Computed values

| Formula | Symmetry | System | Method | Remark | Result |
|---|---|---|---|---|---|
| LiNbO3-type magnesium titanate | - | Ir_{Ti}, doped with 25% iridium | LDA | - | total spin moment ms of the cell 1 μ_B; maximum site-projected spin moment 0.559 μ_B |
| triclinic bismuth tantalate | - | Ru_{Ta} (site 1 of 2), 1/4 substitution | LDA | - | total spin moment ms of the cell 3 μ_B |
| PtNi3O6 | R3 | neutral Pt_{Ni} (site 2 of 3), periodic cell with 40 atoms | PBEsol | doubtful: the moment doesn't fit the electron count, so bands are partly filled on this k-mesh | total spin moment ms of the cell 2.344 μ_B; maximum site-projected spin moment 1.256 μ_B |
| Ba2Hf3O8 | C2/m | P_{O} (site 1 of 3), 1/16 substitution | mBJ | - | total spin moment ms of the cell 1 μ_B; maximum site-projected spin moment 0.396 μ_B |
| In3Si3PTe8 | P1 | middle impurity pair | vdW-DF-cx | doubtful: the moment doesn't fit the electron count, so bands are partly filled on this k-mesh | total spin moment ms of the cell 0.742 μ_B; maximum site-projected spin moment 0.043 μ_B |
| Al2TaNbO8 | Cm | neutral V_{Al} (site 1 of 2), periodic cell with 36 atoms | r2SCAN+rVV10 | - | total spin moment ms of the cell 3 μ_B; maximum site-projected spin moment 0.716 μ_B |
| MgTa2N4 | Cmcm | neutral V_{Ta}, periodic cell with 42 atoms | PBEsol | doubtful: the moment doesn't fit the electron count, so bands are partly filled on this k-mesh | total spin moment ms of the cell 2.104 μ_B; maximum site-projected spin moment 0.869 μ_B |
| t-zirconia | - | Mn_{Zr}, 1/8 substitution | PBEsol | - | total spin moment ms of the cell 3 μ_B; maximum site-projected spin moment 2.551 μ_B |
| α-copper gallium oxide | - | Cr_{Cu}, doped with 14.3% chromium | LDA | - | total spin moment ms of the cell 4.969 μ_B; maximum site-projected spin moment 3.536 μ_B |
| LiNbO3-type ZnTiO3 | R3c | Mn substituting for Zn, 12.5% Mn | PBEsol+U | - | total spin moment ms of the cell 5 μ_B; maximum site-projected spin moment 4.499 μ_B |
| 2H-WTe2 | P63/mmc | Sn substituting for Te, 1 in 16 | rSCAN | doubtful | total spin moment ms of the cell 0.111 μ_B; maximum site-projected spin moment 0.018 μ_B |
| potassium hexachloromanganate(II) | Im-3m | I_{Cl}, 1/18 substitution | TM | - | total spin moment ms of the cell 15 μ_B; maximum site-projected spin moment 4.465 μ_B |
| η-uranium trioxide | - | Ta_{U}, 1/8 substitution | PBEsol+SOC | - | total spin moment ms of the cell 0.981 μ_B; maximum site-projected spin moment 0.477 μ_B; maximum absolute local orbital moment 0.011 μ_B |
| SrCaAuN | P21/m | Pb substituting for Ca, 1 in 8 | WC | doubtful: the moment doesn't fit the electron count, so bands are partly filled on this k-mesh | total spin moment ms of the cell 0.886 μ_B; maximum site-projected spin moment 0.246 μ_B |
| TiCu2 | Fd-3m | Ta_{Ti}, 1/8 substitution | r2SCAN-L | doubtful | total spin moment ms of the cell 13.84 μ_B |
| PrO | Fm-3m | La substituting for Pr, 1 in 16 | HSE12 | - | total spin moment ms of the cell 32.45 μ_B; maximum site-projected spin moment 2.195 μ_B |